Simulation summary

* W5Mo (C2/m), (100) surface, 4.7 Å film: EAM (force field) surface energy 3.07 J/m2
* monoclinic Sn₃Pt₂MgSr₂ (Cm, no. 8), (010) surface, 6.6 Å film: r2SCAN surface energy 0.95 J/m2
* monoclinic PtZr₂Ge (P2₁/m, no. 11), (010) surface, 7.8 Å film: HISS (remark: doubtful: it includes the strain energy of another functional's geometry) surface energy 1.99 J/m2
* trigonal HgLiKF₆ (P312, no. 149), (112̄0) surface, 5.4 Å film: r2SCAN+SOC surface energy 0.22 J/m2